Computed values

non-crystalline In–Ga–Zn oxide with [In]:[Ga]:[Zn] = 2:1:2, O atom (bonded to 1 In, 1 Ga and 2 Zn; 3.26 Å from the defect) at an O vacancy holding one H (charge +1; as H on metal; the missing O was bonded to 1 Ga and 3 Zn; nearest metals Zn at 2.0 Å, Zn at 2.2 Å, Ga at 2.3 Å, Zn at 2.7 Å and Zn at 3.3 Å) by DFT-r2SCAN (remark: such values missed their lab check; a learned potential made the glass) → ¹⁷O quadrupolar coupling constant C_Q -2.69 MHz, asymmetry ηQ of the quadrupole coupling tensor 0.81
non-crystalline In–Ga–Zn oxide with [In]:[Ga]:[Zn] = 2:3:1, O atom (bonded to 2 In and 1 Ga at 1.95 to 2.04 Å), sample 4, generated by quenching, no defect introduced by LAK on r2SCAN geometries (remark: such values missed their lab check; a learned potential made the glass) → ¹⁷O quadrupolar coupling constant C_Q 2.37 MHz
amorphous In-Ga-Zn oxide (In:Ga:Zn = 1:3:2), O atom (bonded to 1 Ga and 3 Zn; 2.83 Å from the defect) at an O vacancy (charge 0; the missing O was bonded to 1 Ga and 3 Zn; nearest metals Zn at 1.2 Å, Ga at 1.4 Å, Zn at 3.0 Å, Zn at 3.2 Å and Ga at 3.2 Å) by LAK on r2SCAN geometries (remark: such values missed their lab check; a learned potential made the glass; includes a lasting rearrangement of the glass) → ¹⁷O quadrupolar coupling constant C_Q -2.37 MHz
amorphous In-Ga-Zn oxide (In:Ga:Zn = 2:1:1), O atom (bonded to 1 In and 2 Ga; to 2 In and 2 Ga without the defect; 2.92 Å from the defect) at an O vacancy (charge +2; the missing O was bonded to 2 Ga and 1 Zn; nearest metals Ga at 1.8 Å, Zn at 1.9 Å, Ga at 2.7 Å, Ga at 2.7 Å and Ga at 3.4 Å) by HSE06 on r2SCAN geometries (remark: such values missed their lab check; a learned potential made the glass) → ¹⁷O quadrupolar coupling constant C_Q -3.22 MHz
amorphous In-Zn oxide (In:Zn = 2:1), O atom (bonded to 3 In; 1.95 Å from the defect) at interstitial H (charge +1; as a hydroxyl; nearest metals In at 2.7 Å, In at 2.8 Å, Zn at 2.8 Å, In at 2.9 Å and In at 3.1 Å) by LAK on r2SCAN geometries (remark: such values missed their lab check; a learned potential made the glass) → ¹⁷O quadrupolar coupling constant C_Q 2.55 MHz
non-crystalline In–Ga–Zn oxide with [In]:[Ga]:[Zn] = 1:3:6, O atom (bonded to 1 In, 1 Ga and 1 Zn; 3.88 Å from the defect) at interstitial H (charge +1; as a hydroxyl; nearest metals Zn at 2.5 Å, Ga at 2.7 Å, In at 2.8 Å, Zn at 3.0 Å and Zn at 3.1 Å) by LAK on r2SCAN geometries (remark: such values missed their lab check; a learned potential made the glass) → ¹⁷O quadrupolar coupling constant C_Q 5.06 MHz
amorphous In-Zn oxide (In:Zn = 5:1), O atom (bonded to 4 In; 3.31 Å from the defect) at interstitial H (charge -1; as H on metal; nearest metals Zn at 1.8 Å, In at 2.0 Å, In at 3.3 Å, In at 3.3 Å and In at 3.4 Å) by LAK on r2SCAN geometries (remark: such values missed their lab check; a learned potential made the glass; usually not the lowest form at this charge) → ¹⁷O quadrupolar coupling constant C_Q -1.82 MHz
amorphous Ga2O3, O atom (bonded to 3 Ga; 2.72 Å from the defect) at an O vacancy (charge +2; the missing O was bonded to 2 Ga; nearest metals Ga at 2.5 Å, Ga at 2.9 Å, Ga at 3.2 Å, Ga at 3.4 Å and Ga at 3.6 Å) by HSE06 on r2SCAN geometries (remark: such values missed their lab check; a learned potential made the glass; includes a lasting rearrangement of the glass) → ¹⁷O quadrupolar coupling constant C_Q 7.18 MHz
amorphous gallium-zinc oxide (2:1 Ga:Zn), O atom (bonded to 2 Ga; 3.47 Å from the defect) at an O vacancy (charge 0; the missing O was bonded to 2 Ga and 1 Zn; nearest metals Ga at 1.7 Å, Zn at 1.7 Å, Ga at 2.4 Å, Ga at 3.2 Å and Ga at 3.5 Å) by DFT-r2SCAN (remark: such values missed their lab check; a learned potential made the glass) → ¹⁷O quadrupolar coupling constant C_Q 4.49 MHz, asymmetry ηQ of the quadrupole coupling tensor 0.81
amorphous indium-gallium oxide (1:2 In:Ga), O atom (bonded to 1 In and 2 Ga; 3.78 Å from the defect) at interstitial H (charge +1; as a hydroxyl; nearest metals Ga at 2.4 Å, Ga at 2.4 Å, Ga at 3.0 Å, Ga at 3.1 Å and In at 3.4 Å) by HSE06 on r2SCAN geometries (remark: such values missed their lab check; a learned potential made the glass) → ¹⁷O quadrupolar coupling constant C_Q 6.37 MHz
amorphous indium-zinc oxide (1:3 In:Zn), O atom (bonded to 4 Zn; 2.89 Å from the defect) at an O vacancy holding two H (charge 0; as two H on metals; the missing O was bonded to 4 Zn; nearest metals Zn at 1.7 Å, Zn at 2.0 Å, Zn at 2.5 Å, Zn at 3.1 Å and Zn at 3.4 Å) by HSE06 on r2SCAN geometries (remark: such values missed their lab check; a learned potential made the glass; includes a lasting rearrangement of the glass) → ¹⁷O quadrupolar coupling constant C_Q 1.82 MHz
amorphous gallium-zinc oxide (1:5 Ga:Zn), O atom (bonded to 1 Ga and 3 Zn; 3.23 Å from the defect) at an O vacancy (charge +2; the missing O was bonded to 4 Zn; nearest metals Zn at 1.6 Å, Zn at 1.9 Å, Zn at 2.2 Å, Zn at 2.5 Å and Zn at 3.1 Å) by HSE06 on r2SCAN geometries (remark: such values missed their lab check; a learned potential made the glass; includes a lasting rearrangement of the glass) → ¹⁷O quadrupolar coupling constant C_Q -1.85 MHz
amorphous In-Ga-Zn oxide (In:Ga:Zn = 1:4:1), O atom (bonded to 2 In and 1 Ga; 3.68 Å from the defect) at an O vacancy (charge 0; the missing O was bonded to 3 Ga; nearest metals Ga at 1.4 Å, Ga at 1.7 Å, Ga at 2.0 Å, Ga at 3.3 Å and Ga at 3.7 Å) by HSE06 on r2SCAN geometries (remark: such values missed their lab check; a learned potential made the glass; includes a lasting rearrangement of the glass; the sign means little, as η is near 1) → ¹⁷O quadrupolar coupling constant C_Q -3.43 MHz
non-crystalline In–Ga–Zn oxide with [In]:[Ga]:[Zn] = 1:2:1, O atom (bonded to 2 Ga and 1 Zn; 3.98 Å from the defect) at interstitial H (charge +1; as a hydroxyl; nearest metals Ga at 2.4 Å, Zn at 2.6 Å, Ga at 2.7 Å, Ga at 3.3 Å and In at 3.4 Å) by LAK on r2SCAN geometries (remark: such values missed their lab check; a learned potential made the glass) → ¹⁷O quadrupolar coupling constant C_Q 4.87 MHz
amorphous indium-zinc oxide (1:2 In:Zn), O atom (bonded to 1 In and 3 Zn; 2.53 Å from the defect) at interstitial H (charge -1; as H on metal; nearest metals Zn at 1.6 Å, Zn at 1.8 Å, Zn at 2.5 Å, In at 2.9 Å and Zn at 3.3 Å) by LAK on r2SCAN geometries (remark: such values missed their lab check; a learned potential made the glass; usually not the lowest form at this charge) → ¹⁷O quadrupolar coupling constant C_Q -1.74 MHz
amorphous indium-gallium oxide (2:1 In:Ga), O atom (bonded to 2 In and 1 Ga; 2.55 Å from the defect) at an O vacancy holding one H (charge -1; as H on metal; the missing O was bonded to 1 In and 2 Ga; nearest metals Ga at 1.8 Å, Ga at 2.0 Å, In at 2.4 Å, Ga at 2.8 Å and In at 3.1 Å) by HSE06 on r2SCAN geometries (remark: such values missed their lab check; a learned potential made the glass; it may ionize in a larger cell; metals trap two of the electrons, and in HSE06 such forms are almost never as stable as charge +1) → ¹⁷O quadrupolar coupling constant C_Q 4.62 MHz
amorphous In-Ga oxide (In:Ga = 1:1), O atom (bonded to 2 In and 2 Ga at 1.91 to 2.32 Å), defect-free, quenched sample 8 by LAK on r2SCAN geometries (remark: such values missed their lab check; a learned potential made the glass) → ¹⁷O quadrupolar coupling constant C_Q 2.93 MHz
amorphous gallium-zinc oxide (1:2 Ga:Zn), O atom (bonded to 4 Zn; 3.95 Å from the defect) at an O vacancy (charge 0; the missing O was bonded to 1 Ga and 3 Zn; nearest metals Ga at 1.4 Å, Zn at 2.0 Å, Zn at 2.4 Å, Zn at 2.5 Å and Ga at 3.4 Å) by DFT-r2SCAN (remark: such values missed their lab check; a learned potential made the glass; includes a lasting rearrangement of the glass) → ¹⁷O quadrupolar coupling constant C_Q -2.07 MHz, asymmetry ηQ of the quadrupole coupling tensor 0.20
amorphous In-Ga-Zn oxide (In:Ga:Zn = 3:1:2), O atom (bonded to 3 In and 1 Zn; 3.34 Å from the defect) at an O vacancy with one H 3.6 Å away (charge -1; as H on metal; the missing O was bonded to 3 In and 1 Ga; the metals nearest to the vacant site are Zn at 1.5 Å, Ga at 1.6 Å, In at 2.5 Å, Zn at 2.8 Å and Zn at 3.5 Å) by LAK on r2SCAN geometries (remark: such values missed their lab check; a learned potential made the glass; it may ionize in a larger cell; metals trap two of the electrons, and in HSE06 such forms are almost never as stable as charge +1) → ¹⁷O quadrupolar coupling constant C_Q -3.44 MHz
non-crystalline In–Ga–Zn oxide with [In]:[Ga]:[Zn] = 2:1:3, O atom (bonded to 3 In and 1 Zn; 3.86 Å from the defect) at an O vacancy (charge 0; the missing O was bonded to 2 In and 2 Zn; nearest metals In at 1.3 Å, Zn at 2.1 Å, In at 2.4 Å, Zn at 3.1 Å and Zn at 3.1 Å) by HSE06 on r2SCAN geometries (remark: such values missed their lab check; a learned potential made the glass) → ¹⁷O quadrupolar coupling constant C_Q 3.69 MHz
amorphous gallium-zinc oxide (1:1 Ga:Zn), O atom (bonded to 2 Ga and 2 Zn; 3.12 Å from the defect) (the higher in coupling of 2 such) at an O vacancy holding two H (charge 0; as two H on metals; the missing O was bonded to 2 Ga and 1 Zn; nearest metals Ga at 1.8 Å, Ga at 1.9 Å, Zn at 2.4 Å, Zn at 2.6 Å and Ga at 3.4 Å) by HSE06 on r2SCAN geometries (remark: such values missed their lab check; a learned potential made the glass; includes a lasting rearrangement of the glass) → ¹⁷O quadrupolar coupling constant C_Q 3.48 MHz
amorphous indium-gallium oxide (1:5 In:Ga), O atom (bonded to 3 Ga; 3.88 Å from the defect) at an O vacancy (charge 0; the missing O was bonded to 3 Ga; nearest metals Ga at 1.4 Å, Ga at 1.7 Å, Ga at 2.8 Å, Ga at 3.1 Å and Ga at 3.3 Å) by DFT-r2SCAN (remark: such values missed their lab check; a learned potential made the glass; includes a lasting rearrangement of the glass) → ¹⁷O quadrupolar coupling constant C_Q 6.15 MHz, asymmetry ηQ of the quadrupole coupling tensor 0.34
non-crystalline In–Ga–Zn oxide with [In]:[Ga]:[Zn] = 3:2:1, O atom (bonded to 3 In and 1 Zn; 2.79 Å from the defect) at an O vacancy (charge 0; the missing O was bonded to 1 Ga and 3 Zn; nearest metals Zn at 1.6 Å, Ga at 1.7 Å, Zn at 2.3 Å, Zn at 2.5 Å and In at 3.2 Å) by DFT-r2SCAN (remark: such values missed their lab check; a learned potential made the glass) → ¹⁷O quadrupolar coupling constant C_Q -2.67 MHz, asymmetry ηQ of the quadrupole coupling tensor 0.72
amorphous indium-gallium oxide (3:1 In:Ga), O atom (bonded to 2 In and 1 Ga; 2.23 Å from the defect) at an O vacancy (charge +2; the missing O was bonded to 3 In and 1 Ga; nearest metals Ga at 2.0 Å, In at 2.3 Å, In at 2.7 Å, In at 2.8 Å and In at 3.1 Å) by DFT-r2SCAN (remark: such values missed their lab check; a learned potential made the glass) → ¹⁷O quadrupolar coupling constant C_Q -4.22 MHz, asymmetry ηQ of the quadrupole coupling tensor 0.84